{"formula": "Si", "case": "In–vacancy pair, charge -2, spin 1/2, about C2h symmetry, nucleus: Si with 4 Si at 2.35 to 2.36 Å, 3.91 Å from the atom with the most spin, mean of 4 alike", "xc": "PBEsol on HSE06 geometries", "net spin within the atom's Voronoi cell [electrons]": 0.015}
{"formula": "α-Al2O3", "sg": "R-3c", "case": "P on Al's site, charge -1, spin 1/2, about C3 symmetry, nucleus: P with 3 O at 1.88 to 1.90 Å, part of the defect and with the most spin", "xc": "DD-PBE0 on HSE06 geometries", "net spin within the atom's Voronoi cell [electrons]": 0.686}
{"formula": "low quartz (SiO2)", "case": "Mg dopant on a Si site complexed with a B dopant on a Si site, charge 0, spin 1/2, about C1 symmetry, nucleus: Si with 4 O at 1.60 to 1.61 Å, 3.59 Å from the atom with the most spin", "xc": "PBEsol on HSE06 geometries", "net spin within the atom's Voronoi cell [electrons]": 0.000}
{"formula": "β-Ga2O3", "sg": "C2/m, monoclinic", "case": "Mg dopant on a Ga site, charge +1, spin 1, on the Ga site with 6 O at a mean 2.00 Å, about C1 symmetry, nucleus: Ga with 4 O at 1.82 to 1.90 Å, 4.3 Å from the atom with the most spin, mean of 2 alike", "xc": "r²SCAN on HSE06 geometries", "net spin within the atom's Voronoi cell [electrons]": -0.004}